Calculations on Hf-substituted ZnO (P63mc, Zn-site dopant fraction 6.25%, dopant concentration 2.6×10²¹ cm⁻³) (periodic neutral impurities, r2SCAN lattice of the undoped host, spin-orbit coupling neglected) with HSE06 on r2SCAN geometries (remark: this method missed its lab check) yield a calculated change in the band gap (undoped host with as many electrons in jellium) of -0.489 eV, a rise of the absorption edge (undoped host with as many electrons in jellium) of 2.499 eV, an optical effective mass (undoped host with as many electrons in jellium) of 0.632 m_e and a unscreened plasma energy (undoped host with as many electrons in jellium) of 3.40 eV.
With ωB97M-V/SMD//B3LYP-D4, we obtain for HF₂⁻ attack on a Si(OSiH₃)₃-OSiH₃ cluster representing SiO₂ with Si–O bond rupture in aqueous medium (explicit solvation by 3 further H2O, 1 mol dm⁻³ etchant, by an associative mechanism) (remark: this method missed its lab check) an electronic energy of the reactant complex relative to the separated reactants of -32.6 kJ/mol, an electronic energy of the first transition state relative to the separated reactants (Si-F forms) of -27.6 kJ/mol, an electronic energy of the first intermediate relative to the separated reactants (adduct) of -47.8 kJ/mol, an electronic energy of the second intermediate relative to the separated reactants (adduct) of -33.1 kJ/mol, an electronic energy of the third transition state relative to the separated reactants (Si-O breaks) of -25.7 kJ/mol and an electronic energy of the product complex relative to the separated reactants of -76.2 kJ/mol.
Calculations on Si (No. 227) (uniaxial strain ⊥ (111), zero transverse strain) with r2SCAN (remark: not checked against measurements) yield an ideal strength in uniaxial strain (first peak of the true stress) of 20.9 GPa, an engineering tensile strain at the peak stress of 18 % and a ratio of the ideal strength to the longitudinal modulus of 0.101.
Calculations on an O atom (bonded to 1 In, 1 Ga and 1 Zn; 3.54 Å from the defect) at interstitial H (charge +1; as a hydroxyl; nearest metals Zn at 2.4 Å, In at 2.6 Å, In at 2.7 Å, Zn at 2.8 Å and Ga at 2.9 Å) in non-crystalline In–Ga–Zn oxide with [In]:[Ga]:[Zn] = 2:2:1 with r2SCAN (remark: such values missed their lab check; a learned potential made the glass; the sign means little, as η is near 1) yield a quadrupole coupling C_Q of ¹⁷O of -5.07 MHz and a field-gradient asymmetry η of 0.99.
Calculations on Mo on Hf's site in HfO2 (Pca21) with HSE06 yield a distance from the Mo atom to its nearest neighbour, O (charge -1) of 2.05 Å, a displacement of the Mo atom from the lattice site (charge -1) of 0.24 Å, a distance from the Mo atom to its nearest neighbour, O (charge -2) of 2.08 Å, a displacement of the Mo atom from the lattice site (charge -2) of 0.45 Å, a distance from the Mo atom to its nearest neighbour, O (charge -3) of 2.07 Å and a displacement of the Mo atom from the lattice site (charge -3) of 0.62 Å.
With LDA, we obtain for a parallel bilayer of SnS2 midway between AbC AbC and AbC BcA stacking (site letters run upward through the stack, cations lowercase and anions uppercase) (remark: not checked against measurements) an energy relative to AbC AbC stacking of 29.48 meV per unit cell and an interlayer spacing between the facing atomic planes of 2.981 Å.
With rev-vdW-DF2, we obtain for W_6 on clean GaN(101̄0) (lowest-energy structure found, unreacted with the surface) (remark: the same calculation in r2SCAN+rVV10 missed its lab check; a larger cell may hold a lower, longer shape) a binding energy per atom against isolated adatoms (positive if bound) of 1.46 eV, an energy per atom relative to the bulk metal of 2.31 eV, a binding energy per atom against free atoms (positive if bound) of 6.42 eV and an energy to split into adsorbed clusters of 3 and 3 atoms of 3.68 eV.
With PBEsol + transition-state theory with r2SCAN vibrations, we obtain for the Ru vacancy on Al-terminated Os2Al3-type Ru2Al3(001) (ideal cut, lowest-energy termination) (remark: the same calculation in r2SCAN missed its lab check on pure metals' adatoms; uses lower magnetic states in which it wasn't relaxed) a log10 of the defect's own diffusion coefficient in cm²/s at 300 °C of -28.2, a log10 of the surface mass-transport diffusivity δD in cm³/s at 100 °C (stoichiometric crystal) of -70.5, a log10 of the surface mass-transport diffusivity δD in cm³/s at 300 °C (stoichiometric crystal) of -48.7 and a log10 of the surface mass-transport diffusivity δD in cm³/s at 400 °C (stoichiometric crystal) of -42.7.
Calculations on Mo(CO)₃ on tetragonal MoSi₂(112) with Si termination with rev-vdW-DF2 yield a net Bader charge on the adsorbate of -0.05 e, a work function change on adsorption (one adsorbate per 1.24 nm²) of 0.36 eV and a highest harmonic wavenumber of the adsorbate of 1981 cm-1.
With TASK, we obtain for near-interfacial V_O defect with one S atom added, a-Al₂O₃ on a-InGaZnO₄ (6.4 Å from interface 1 on the amorphous InGaZnO₄ side) (remark: one site in one model; shallow levels aren't counted; its depth differs with its charge) a stable charge with the Fermi level at the VBM of amorphous InGaZnO4 of 2 e and a stable charge with the Fermi level at the CBM of amorphous InGaZnO4 of 0.00 e.
With B3LYP-D4/C-PCM, we obtain for the transition state in the aqueous oxidation of the Si-Ge bond of SiH(GeH3)2-GeH3 (a cluster model of SiGe) by H2O2 (3 further explicit waters, etchant at 1 mol/L, one-step oxidation; at this point: Si-O forms, Ge-O forms, Si-Ge breaks, O-O breaks and 3 H transfers) a Si-Ge distance (bond to the leaving group) of 2.526 Å, a magnitude of the imaginary frequency of 529 cm-1, a Si-O distance (forming bond) of 1.784 Å and an angle between the forming bond and the bond to the leaving group of 71 degrees.
Calculations on the dissociation step *CCCC → *CCC + *C on the (110) facet of CoAl terminated by both Al and Co with harmonic transition-state theory on RPBE//rev-vdW-DF2 yield a log10 of the forward rate constant in s⁻¹ (200 °C) of -4.3, a log10 of the forward rate constant in s⁻¹ (300 °C) of -1.3 and a log10 of the forward rate constant in s⁻¹ (400 °C) of 0.8.
With rev-vdW-DF2, we obtain for an ordered monolayer of the sulfonic acid C12H26O3S (R-SO3H → RSO3* + ½ H2, R = dodecyl) on clean W(110) single-crystal surface (4.04 molecules/nm², 2 per cell) a number of gauche bonds in the tails of 0 per cell, a mean number of bonds to the surface of 3 per molecule and a mean bond length from the molecule's O to the surface's W of 2.25 Å.
With HISS + one-dimensional multiphonon theory with HSE06 coupling, we obtain for the point defect P_O in corundum (Al₂O₃) (total spin moment of 0 μB in the +3 charge state and 1 μB in the +2 charge state, with a metastable structure in the +3 charge state) (remark: it has rearranged away from the named sites; one charge is never the lowest (negative U); the repulsion is overstated; such values missed their lab check badly, and real capture can be far faster) a direct multiphonon capture cross-section at 300 K (hole capture at charge +2) of 6.6e-23 cm².
With optB88-vdW//rev-vdW-DF2, we obtain for the loss of one F atom from adsorbed SiH₂F to the Ir(211) surface, leaving SiH₂* and F* (remark: the same calculation in rev-vdW-DF2 missed its lab check; a pose with a barely broken bond is lower) an activation barrier from the adsorbed reactant of 0.89 eV.
Calculations on F on O's site next to Sn on Si's site in α-quartz SiO2 (P3221) (charge +1) with r2SCAN (remark: such values missed their lab check) yield an initial-state Si 2p binding-energy shift from the perfect crystal (one atom 3.4 Å from the defect's centre) of 0.68 eV, an initial-state O 1s binding-energy shift from the perfect crystal (one atom 3.4 Å from the defect's centre) of 0.73 eV, an initial-state O 1s binding-energy shift from the perfect crystal (one atom 3.5 Å from the defect's centre) of 2.84 eV, an initial-state O 1s binding-energy shift from the perfect crystal (one atom 3.7 Å from the defect's centre) of 0.74 eV, an initial-state O 1s binding-energy shift from the perfect crystal (one atom 4.1 Å from the defect's centre, the lower in value of 2 sorts there) of 0.75 eV and an initial-state O 1s binding-energy shift from the perfect crystal (one atom 4.1 Å from the defect's centre, the higher in value of 2 sorts there) of 1.31 eV.